At the r²SCAN+rVV10 level, K3Sr2US6 (C2/m) shows a mean Bader atomic volume of potassium of 21.5 Å^3, a mean Bader atomic volume of strontium of 18.9 Å^3, a mean Bader atomic volume of uranium of 18.6 Å^3 and a mean Bader atomic volume of sulfur of 35.3 Å^3.
According to r²SCAN, YCo3 (Cmcm) has a mean Bader atomic volume of yttrium of 14.4 Å^3 and a mean Bader atomic volume of cobalt of 14.8 Å^3.
According to r²SCAN, HfTiSbAs (P63mc) has a mean Bader atomic volume of hafnium of 14.8 Å^3, a mean Bader atomic volume of titanium of 11.1 Å^3, a mean Bader atomic volume of antimony of 30.6 Å^3 and a mean Bader atomic volume of arsenic of 25.1 Å^3.
At the r²SCAN level, Ag6ZnSn (Amm2) shows a mean Bader atomic volume of silver of 17.8 Å^3, a mean Bader atomic volume of zinc of 14.5 Å^3 and a mean Bader atomic volume of tin of 20.4 Å^3.
According to r²SCAN, Mg3Pt7 (C2/m) has a mean Bader atomic volume of magnesium of 5.0 Å^3 and a mean Bader atomic volume of platinum of 19.7 Å^3.
At the r²SCAN level, SrNi2P3 (P21/c) shows a mean Bader atomic volume of strontium of 19.9 Å^3, a mean Bader atomic volume of nickel of 15.6 Å^3 and a mean Bader atomic volume of phosphorus of 20.5 Å^3.
At the r²SCAN+U level, NpO2 (Fm-3m) shows a mean Bader atomic volume of neptunium of 15.6 Å^3 and a mean Bader atomic volume of oxygen of 12.3 Å^3.
At the r²SCAN+rVV10 level, CH8BN (Pnma) shows a mean Bader atomic volume of carbon of 9.7 Å^3, a mean Bader atomic volume of hydrogen of 7.4 Å^3, a mean Bader atomic volume of boron of 3.0 Å^3 and a mean Bader atomic volume of nitrogen of 11.8 Å^3.
At the r²SCAN+rVV10 level, RbGaAs (C2/m) shows a mean Bader atomic volume of rubidium of 29.2 Å^3, a mean Bader atomic volume of gallium of 20.5 Å^3 and a mean Bader atomic volume of arsenic of 35.6 Å^3.
At the r²SCAN level, K3LuIr2O9 (P63/mmc) shows a mean Bader atomic volume of potassium of 18.0 Å^3, a mean Bader atomic volume of lutetium of 11.6 Å^3, a mean Bader atomic volume of iridium of 10.7 Å^3 and a mean Bader atomic volume of oxygen of 14.1 Å^3.
At the r²SCAN level, La2Ni3PdGa2 (P3m1) shows a mean Bader atomic volume of lanthanum of 22.8 Å^3, a mean Bader atomic volume of nickel of 16.3 Å^3, a mean Bader atomic volume of palladium of 21.4 Å^3 and a mean Bader atomic volume of gallium of 17.6 Å^3.
At the r²SCAN level, Ni2Si (Pmmn) shows a mean Bader atomic volume of nickel of 10.8 Å^3 and a mean Bader atomic volume of silicon of 10.8 Å^3.